Simulation summary

We ran r2SCAN on Cl on the O site (ClO) in baddeleyite (ZrO2) (charge -1, on the O site with 3 Zr at 2.05 to 2.16 Å) (remark: such values missed their lab check, which had only other elements) and found that its initial-state Zr 3d core-level binding-energy shift relative to the perfect crystal (single atom 2.4 Å from the defect center, lower value of the 2 inequivalent sites at that distance) is -0.96 eV, its Zr 3d BE shift vs. defect-free bulk in the initial-state approximation (single atom 2.4 Å from the defect centre, higher-valued of 2 environments at this distance) is 0.00 eV, its defect-induced change in the 3d binding energy of one zirconium atom 2.6 Å from the center of the defect (initial-state model, relative to the perfect crystal) is 0.06 eV, its defect-induced change in the 3d binding energy of one zirconium atom 3.2 Å from the center of the defect (initial-state model, relative to the perfect crystal) is -0.10 eV, its defect-induced change in the 3d binding energy of one zirconium atom 3.3 Å from the center of the defect (initial-state model, relative to the perfect crystal) is -0.04 eV and its defect-induced change in the 3d binding energy of one zirconium atom 3.5 Å from the center of the defect (initial-state model, relative to the perfect crystal) is -0.26 eV.

We ran r2SCAN on Ta on the Hf site (TaHf) in ordered Hf0.5Zr0.5O2 (Pc) (polar orthorhombic phase, Hf and Zr in alternate (001) planes, charge +1) (remark: such values missed their lab check, which had only other elements) and found that its initial-state Zr 3d BE shift vs. the perfect crystal (avg. of 2 atoms, 3.4 Å from defect center) is 0.18 eV, its initial-state Zr 3d BE shift vs. the perfect crystal (avg. of 2 atoms, 3.5 Å from defect center) is 0.15 eV and its defect-induced change in the 3d binding energy of one zirconium atom 3.7 Å from the center of the defect (initial-state model, relative to the perfect crystal) is 0.24 eV.